DFT results

## near-interface V_O plus N for SiO₂ on Si(001) (interface model 3), 0.3 Å deep in Si, measured from interface 1
TASK results
remark: one site in one model; a metastable level in HSE06; includes a wider rearrangement of the stack; its depth differs with its charge; the same calculation in HSE06 missed its lab check
transition level above valence band of Si (+1/0): 0.27 eV